Simulation summary

* lithium scandium niobium carbide (LiSc$_2$NbC$_2$) (#194): r2SCAN enthalpy of formation -0.55 eV/atom
* cadmium zinc telluride (CdZnTe$_2$) (#160): r²SCAN+rVV10 atomic volume 31.3 Å3/atom
* GeAsSe (#52): HSEsol computed min. direct gap 2.52 eV, crystal density 4.86 g/cm³, signed distance to the hull of all other phases (positive above) -23 meV atom⁻¹; vs measured: density 5.03 g/cm³ (X-ray density, X-ray diffraction)
* RbCoO2 (I-42d), transition: Néel: r²SCAN+U+rVV10 fit to orders, Monte Carlo T_N (fit to magnetic configurations) 643 K
* potassium silver gold chloride (K$_2$AgAuCl$_6$) (#12), gap: HSE06, wavelength: 589, thickness: 500: r²SCAN+rVV10 with independent particles and HSE06's gap ion-clamped dielectric constant within the independent-particle approximation (IPA) 6.60
* intermetallic LuNbPd$_2$Sn$_2$ (#122): r2SCAN crystal density 9.35 g/cm³, signed distance to the hull of all other phases (positive above) -1 meV atom⁻¹, cohesive energy (E$_{coh}$) 4.91 eV/atom
* cesium potassium cobalt oxide (CsKCoO$_3$) (#11): r²SCANh computed E$_{gap}$ 2.56 eV
* Ba$_2$CaSi$_2$O$_7$ (#113): r2SCAN magnetic moment 0.00 μB per atom